We ran r2SCAN on BeVO2(AsO4) [P1, triclinic] and found that its magnetic moment is 0.00 μB/atom.
We ran r²SCAN+rVV10 on KCoO2 [I-42d] and found that its largest atomic moment is 2.53 μB, its magnetisation is 0.00 T and its lead of parallel spins over the best other order is -327 meV per magnetic atom.